Computed values

formula  symmetry  system  method  remark  change in relaxed work of separation per V atom (bulk-to-surface segregation energy, negative if embrittling) [eV]  relative change in relaxed work of separation with respect to the pure crystal [%]  ideal work of separation to form two relaxed surfaces [J m⁻²]
TaN  P-6m2  cleavage through a sheet of V on Ta sites in the (10-10) plane, WC-type structure, 2.95 V per nm² or 1 per 4 primitive cells of the plane, neutral cell, cut between atomic planes 1.70 Å apart, with N outermost on one side and Ta on the other  RPBE on rescaled r2SCAN geometries  not checked against measurements; may be of another magnetic state; the clean faces are a reconstruction, which may need heat to form  0.28  4.5  3.05